Calculated properties

At the TPSS level, ScPb2NbO6 [Amm2, No. 38] shows a hole mass (harmonic mean over directions) of 0.600 m_e.
At the DFT-PBEsol level, HfZr3O8 [C2/m, No. 12] (external pressure of 8 GPa) (remark: doubtful) shows a hole mass (harmonic mean over directions) of 0.695 m_e.
At the DFT-PBEsol level, Ca2ScAsO6 [I4/m] (remark: doubtful) shows a hole mass (harmonic mean over directions) of 1.991 m_e.
At the DFT-PBEsol level, LiNbS3 [C2/m, No. 12] shows a hole mass (harmonic mean over directions) of 0.351 m_e.
According to rVV10, KO3Br [R3m, No. 160] has a hole mass (harmonic mean over directions) of 1.383 m_e.
At the LAK level, BaPbZr2O6 [Pmm2, No. 25] (under uniaxial strain of +1.6% in the [001] direction) (remark: doubtful) shows a hole mass (harmonic mean over directions) of 1.855 m_e.
At the DFT (LDA) level, GaAl5As6 [Pmm2] (-1% uniaxial strain along [010]) shows a hole mass (harmonic mean over directions) of 0.200 m_e.
At the DFT-PBE level, InGaP2 [P3m1, No. 156] (+3% biaxial strain parallel to (0001)) shows a hole mass (harmonic mean over directions) of 0.132 m_e, an energy relative to the unstrained cell of 17.86 meV/atom and a mean in-plane stress, positive in tension of 3.904 GPa.
At the optB88-vdW level, LiInNCl [R3m, No. 160] (remark: doubtful) shows a hole mass (harmonic mean over directions) of 0.397 m_e.
At the PBE+D3(BJ) level, a 2D sheet of HgSnBr6 (remark: doubtful) shows a hole mass (harmonic mean over directions) of 1.585 m_e.
At the revPBE level, PbTiO3 [Pm-3m] (on the lattice of PbZrO3) (remark: doubtful) shows a hole mass (harmonic mean over directions) of 1.820 m_e.
According to r²SCAN+D3(BJ), Ga4Se3S [P3m1] (+2.4% shear strain between [11-20] and [0001]) has a hole mass (harmonic mean over directions) of 0.366 m_e, an energy relative to the unstrained cell of 0.389 meV/atom and a shear stress of 0.225 GPa.
According to DFT-PBE, HfSiN2O [Cc, No. 9] (remark: doubtful) has a hole mass (harmonic mean over directions) of 1.862 m_e.
At the RPBE+D3 level, CaLiBi [P4/nmm, No. 129] shows a hole mass (harmonic mean over directions) of 0.162 m_e.
At the DFT (LDA) level, SnGe3TeSe3 [Pm] (+0.8% biaxial strain in the (001) plane) shows a hole mass (harmonic mean over directions) of 0.327 m_e, an energy relative to the unstrained cell of 0.873 meV/atom and a mean in-plane stress, positive in tension of 0.713 GPa.
According to DFT-PBEsol, Mg2ZnO3 [C2/m, No. 12] (-2% biaxial strain parallel to (001)) (remark: doubtful) has a hole mass (harmonic mean over directions) of 1.447 m_e.
In the lab, unstrained ZnGeP2 (chalcopyrite, I-42d) shows a hole mass of 0.5 m_e. According to r²SCAN+rVV10, ZGP [I-42d, No. 122] (at the lattice parameters of CdGeP2) has a hole mass (harmonic mean over directions) of 0.159 m_e.
At the GLLB-SC level, a 2D sheet of indium(II) telluride (in-plane strain: +2%, biaxial) shows a hole mass (harmonic mean over directions) of 2.012 m_e.
According to PBE+D3(BJ), Ga4TeSe2S [R3m, No. 160] (+1.2% biaxial strain parallel to (0001)) has a hole mass (harmonic mean over directions) of 0.183 m_e, an energy relative to the unstrained cell of 2.040 meV/atom and a mean in-plane stress, positive in tension of 1.177 GPa.
According to DFT-PBE, Li2InAlSe4 [I-4] has a hole mass (harmonic mean over directions) of 0.554 m_e.
At the PW91 level, SiGeO4 [P2_1, No. 4] (-1.5% biaxial strain parallel to (001)) (remark: doubtful) shows a hole mass (harmonic mean over directions) of 3.443 m_e.
At the r²SCAN+rVV10 level, Sn2Pb6Se5Te3 [Pm, No. 6] (remark: doubtful) shows a hole mass (harmonic mean over directions) of 0.127 m_e.
According to DFT-PBEsol, Li3Ag2F5 [Immm, No. 71] (-0.8% biaxial strain parallel to (001)) has a hole mass (harmonic mean over directions) of 2.057 m_e, an energy relative to the unstrained cell of 0.449 meV/atom and a mean in-plane stress, positive in tension of -0.856 GPa.
At the DFT-PBEsol level, Ta3NbN4O4 [Cm, No. 8] (-1% biaxial strain parallel to (100)) shows a hole mass (harmonic mean over directions) of 1.112 m_e.